Calculated properties

r2SCAN predicts that ZrNbAlC [P-6m2] (remark: metallic, and in good metals electrons carry most of the heat) has a κel at 300 K from the Wiedemann–Franz relation of 18 W m⁻¹ K⁻¹, a bulk-to-shear modulus ratio of 1.50, a longitudinal sound velocity of 7.16 km/s, a transverse sound velocity of 4.26 km/s, a mean sound velocity vm of 4.71 km/s, a Debye characteristic temperature of 559 K and an amorphous limit of the lattice thermal conductivity of 1.4 W m⁻¹ K⁻¹.
r2SCAN gives BaMgGa3 [I-4m2] (remark: metallic, and in good metals electrons carry most of the heat) a κel at 300 K from the Wiedemann–Franz relation of 22 W m⁻¹ K⁻¹, a bulk-to-shear modulus ratio of 1.36, a longitudinal sound velocity of 4.24 km/s, a transverse sound velocity of 2.58 km/s, a mean sound velocity vm of 2.85 km/s, a Debye characteristic temperature of 296 K and an amorphous limit of the lattice thermal conductivity of 0.63 W m⁻¹ K⁻¹.